atomic C on the Si-terminated C54-TiSi2(111) surface, axes a < b < c, 1.5 C atoms/nm², most stable site
functional: rev-vdW-DF2
remark: the clean surface is partly reconstructed; a host atom moved far off its site
smallest of the three carbon vibration frequencies in the rigid-lattice approximation: 379 cm^-1
second lowest of the three C normal-mode frequencies in a rigid host: 553 cm^-1
highest of the three vibrational frequencies of C (host atoms fixed): 713 cm^-1

amorphous In-Zn-O with In:Zn = 1:3, O atom (neighbours Zn at 2.04 Å (which has 4 O), In at 2.15 Å (5 O), In at 2.18 Å (5 O), In at 2.26 Å (6 O)), defect-free, quenched sample 4, 1 eV broadening, energy scale calibrated to ZnO's measured peak
functional: LAK with a full core hole on r2SCAN geometries
remark: such values missed their lab check; a learned potential made the glass
O K-edge onset energy (σ = 0.25 Mb): 532.00 eV
center of mass of the O K-edge XAS spectrum between 528 and 548 eV: 538.10 eV
X-ray absorption peak energy Ep (O K edge, 1st of 3 peaks): 533.6 eV
O K-edge photoabsorption peak location (no. 2 of 3): 537.3 eV
position of the 3rd of 3 oxygen K-edge X-ray absorption peaks: 546.0 eV

Si(100)-(2×1), with one H on each dimer atom, surface Si atom (bonded to H and 2 Si, and to F of the adsorbate; 0.1 Å above the adsorbate-free surface's top heavy atom; one of 2 alike) beside reacted XeF2 (split into Xe (with no bond to the surface) and 2 × F (on Si)), coverage 0.85 per nm²
functional: HSE06 ΔSCF on r2SCAN+rVV10 geometries
remark: its lab check passed, but had no case like this; other products may be lower
Si 2p3/2 XPS peak position on a binding-energy scale zeroed at the adsorbate-free surface's vacuum level and calibrated with one measured line: 105.27 eV
Si 2p3/2 CLS relative to the substrate component: 1.36 eV

gaseous cod⁺, doublet, cation of: 1,5-cyclooctadiene
functional: ωB97X-D3(BJ)
shortest C–C bond: 1.381 Å
largest bonded C–C distance: 1.546 Å
r_min(C–H bond): 1.097 Å
maximum C–H bond length: 1.104 Å

PtSi [Pnma], off-center H on Si's site
functional: r²SCAN
remark: not checked against measurements; the crystal distorts easily, so it may depend on the cell
relative formation energy of H (most stable site = 0) under extreme Pt-rich conditions, at which a native defect forms at no energy cost: 0.00 eV
relative formation energy of H (most stable site = 0) under extreme Si-rich conditions, at which a native defect forms at no energy cost: 0.27 eV
E_f − E_f,min for H sites at mid-range chemical potentials: 0.00 eV

AlNi [Pm3̄m, No. 221], self-supporting film (orientation (111), thickness 0.74 nm), 9 atomic layers, both faces Al-terminated, with 7.1 Cl atoms/nm² adsorbed in an ordered layer on the top face
functional: RPBE on rescaled r2SCAN geometries
density of states at the Fermi energy per conductor atom: 0.587 states/(eV atom)

the reaction IrCp(CO)* → Ir(CO)* + (Cp)* on Ir(111)
functional: RPBE//rev-vdW-DF2
ETS − EIS, with the adsorbed reactant as initial state: 1.03 eV

gas-phase AsH₃⁺ formation via e⁻ + LaCl₃(AsH₃) → LaCl₃ + AsH₃⁺ + 2e⁻
functional: PBE0-D3(BJ)//ωB97X-D3(BJ)
remark: not checked against measurements
minimum energy thermochemically required for the reaction at 0 K: 10.29 eV

amorphous InGaZnO_x (In/Ga/Zn molar ratio 1/3/6), O atom (of a hydroxyl; neighbours Zn at 1.93 Å (which has 4 O), Zn at 1.98 Å (4 O); H at 0.980 Å; 0.98 Å from the defect) at interstitial H (charge -1; as a hydroxyl; nearest metals Zn at 2.4 Å, Zn at 2.5 Å, Zn at 2.6 Å, Ga at 2.6 Å and Zn at 3.0 Å)
functional: r²SCAN
remark: such values missed their lab check; a learned potential made the glass; metals trap two of the electrons, and in HSE06 such forms are almost never as stable as charge +1; includes a lasting rearrangement of the glass
¹⁷O quadrupolar coupling constant C_Q: 5.91 MHz
EFG asymmetry parameter η: 0.71

Cu [Fm3̄m, No. 225], Mo_Cu + H_i defect complex, 108-site supercell
functional: r²SCAN
remark: not checked against measurements; only an order of magnitude, with no vibrational entropy
log10 of the equilibrium association constant K = [XY]/([X][Y]) in dilute solution at 100 °C (pair and free-solute concentrations per host atom): 3.7
log10 of the equilibrium association constant K = [XY]/([X][Y]) in dilute solution at 400 °C (pair and free-solute concentrations per host atom): 2.5

a-HfO₂ slab with 6.7 surface OH per nm², reaction O-[C6H11]* + MoCl5 → O-MoCl4* + [C6H11]Cl at a full inhibitor layer of 3-hexyne (bound by hexyne + H* → C6H11*; 2.5 per nm²), 1.19 nm² cell, gas at 10 Pa
functional: transition-state theory on optB88-vdW//r2SCAN+rVV10
remark: not checked against measurements; an unconfirmed saddle; one patch of a glass that a learned potential made; the adsorbed precursor is ionized, so this holds only at about one per cell; with estimated vibrations
log10 k_fwd (k_fwd in s⁻¹, adsorbed reactant) at 400 °C: 2.5

Ga₂O₃ in the amorphous state, O atom (bonded to 3 Ga at 1.85 to 2.17 Å), defect-free, quenched sample 4
functional: r2SCAN with semicore states
remark: such values missed their lab check; a learned potential made the glass
¹⁷O quadrupolar coupling constant C_Q: 5.68 MHz

free-standing (211) slab of antipolar orthorhombic (Pbca) Hf₀.₅Zr₀.₅O₂ with 4 cation layers, indexed on a 10.0 × 5.2 × 5.1 Å cell, Hf and Zr in alternate planes, bare
functional: PBEsol on r2SCAN+rVV10 geometries
remark: not checked against measurements
γ_surf (mean of both faces): 1.24 J m-2
total energy relative to the bulk m-phase (P21/c): 478.6 meV per cation
E(parent bulk) − E(monoclinic P21/c bulk): 40.9 meV per cation
absolute value of the vacuum-level discontinuity across the film: 0.02 eV

low-density amorphous InGaZnO₄ (4.75 g/cm³), O atom (bonded to 3 In; to 3 In and 1 Zn without the defect; 2.72 Å from the defect) at an O vacancy holding one H (charge -1; as H on metal; the missing O was bonded to 1 In, 2 Ga and 1 Zn; nearest metals Ga at 1.9 Å, Ga at 2.2 Å, In at 2.3 Å, Ga at 2.9 Å and Zn at 3.0 Å)
functional: LAK on r2SCAN geometries
remark: such values missed their lab check; a learned potential made the glass; metals trap two of the electrons, and in HSE06 such forms are almost never as stable as charge +1
¹⁷O quadrupolar coupling constant C_Q: -2.52 MHz

α-quartz SiO2(0001) with 9.7 geminal silanols per nm², etch step (*O)SiCl3 + HCl(g) + H2O(g) → *OH + H2O(g) + SiCl4(g) (HCl breaking the last Si-O back bond, with H2O as the proton's relay; once the site has reacted with 1 HCl), 1.44 nm² cell
functional: r2SCAN+rVV10
remark: this method missed its lab check on barriers
saddle-point energy relative to the separated-reactant asymptote: 0.23 eV
reverse activation barrier measured from an intermediate state: 1.66 eV
overall barrier height (greatest energy of any state above any preceding one, desorption steps included): 1.52 eV

O vacancy decorated with 2 H atoms near the amorphous Al₂O₃/amorphous InGaZn₄O₇ interface, 1.9 Å into the amorphous Al2O3 from interface 1
functional: HSE
remark: one site in one model; a lower structure may be missing; the passivant doesn't stay bonded at the defect; its depth differs with its charge; not checked against measurements
E_bind(2 H) referenced to free atoms, positive for binding, at EF = EV of a-InGaZn₄O₇: 9.09 eV
total binding energy with respect to 2 isolated H atoms (positive = stable), Fermi level at the middle of the a-InGaZn₄O₇ band gap: 6.62 eV

gaseous InH2(NMe2), name: (dimethylamido)dihydridoindium
functional: ωB97X-D3(BJ)
central atom–ligand distance d(In–H): 1.709 Å
In–N interatomic distance: 2.008 Å
H–In–H angle: 130 deg
angle between the In–H and In–N bonds: 115 deg

NiB [Cmcm, No. 63], averaged over orientations, single crystal with fully diffuse surfaces
functional: RPBE + a Boltzmann size-effect model
remark: not checked against measurements; its bulk resistivity comes from a calculation that missed its lab check
film resistivity ρ at t = 5 nm, T = 295 K: 22.6 micro-ohm cm
film resistivity ρ at t = 10 nm, T = 295 K: 17.0 micro-ohm cm
film resistivity ρ at t = 20 nm, T = 295 K: 14.0 micro-ohm cm
film resistivity ρ at t = 50 nm, T = 295 K: 12.2 micro-ohm cm

single H adsorbate per surface cell on the (110) surface of Os₂Al₃-type Ru₂Al₃, 155 Å² surface cell
functional: r²SCAN
remark: not checked against measurements
share of surface-reflected electrons that conserve k∥: 0.82
interband reflection probability of electrons: 0.41

wurtzite ZnO with Na on 8.33% of the cation sites and Y on 8.33% of the cation sites, stress-free, one quasi-random Zn40Na4Y4O48 cell
functional: DFT-LDA
remark: the same calculation in r2SCAN+rVV10 missed its lab check
ε∞ perpendicular to c: 4.64
ion-clamped dielectric constant parallel to c: 4.67

interstitial H in amorphous In-Ga-Sn-Zn oxide (In:Ga:Sn:Zn = 2:1:1:2), charge -1, with H bonded to In at 1.87 Å, In at 2.16 Å, and 2.36 Å from the nearest O
functional: r²SCAN
remark: a learned potential made the glass; this method's wavenumbers just missed their lab check
ω_max of H (harmonic): 1385 cm^-1
QB(H): -0.46 e

wurtzite polymorph of AlN with P substituting for 4.17 of every 100 anions, stress-free, Al48P2N46 cell, single domain
functional: DFT-LDA
remark: not checked against measurements
piezoelectric tensor component e33: 1.65 C/m²
piezoelectric tensor component e31: -0.60 C/m²
piezoelectric tensor component e15: -0.34 C/m²
effective thin-film piezoelectric coefficient e31,f: -1.09 C/m²

the reaction Mo(C6H6)2(g) + 6 HCHO(g) → Mo(s) + 6 C2H2(g) + 6 CO(g) + 6 H2(g)
functional: ωB97M-V with measured sublimation enthalpies
remark: this method missed its lab check
change in enthalpy on reaction, ΔH, at 298 K: 11.02 eV

amorphous InGaZnO_x (In/Ga/Zn molar ratio 1/1/4), O atom (bonded to 2 In and 2 Zn; to 2 In and 1 Zn without the defect; 3.46 Å from the defect) at an O vacancy holding one H (charge -1; as H on metal; the missing O was bonded to 1 In, 1 Ga and 2 Zn; nearest metals Zn at 1.6 Å, In at 1.6 Å, Zn at 2.1 Å, Zn at 2.4 Å and Ga at 2.9 Å)
functional: LAK on r2SCAN geometries
remark: such values missed their lab check; a learned potential made the glass; it may ionize in a larger cell; metals trap two of the electrons, and in HSE06 such forms are almost never as stable as charge +1; the sign means little, as η is near 1
¹⁷O quadrupolar coupling constant C_Q: 1.34 MHz